Computed values

Compound  Case  Method  Distance between the cadmium and sulfur atoms [Å]
gaseous CdS⁺  doublet, cation of: cadmium monosulfide  ωB97X-D3(BJ)  2.316